## CaLaAgCu (space group F-43m)
DFT (LDA) results
density of states within about 0.2 eV of the Fermi energy: 0.694 states/eV per atom
avg. Fermi velocity v<sub>F</sub>: 4.377 10⁵ m/s

## Y<sub>2</sub>RuSi (space group P4/mmm, #123)
WC results
density of states within about 0.2 eV of the Fermi energy: 0.469 states/eV per atom
avg. Fermi velocity v<sub>F</sub>: 5.412 10⁵ m/s

## TiMo<sub>2</sub>Si<sub>2</sub>C<sub>5</sub> (space group P3m1, #156)
AM05 results
density of states within about 0.2 eV of the Fermi energy: 0.361 states/eV per atom

## rock-salt cadmium monoxide
r2SCAN-L results
density of states within about 0.2 eV of the Fermi energy: 0.180 states/eV per atom
avg. Fermi velocity v<sub>F</sub>: 2.035 10⁵ m/s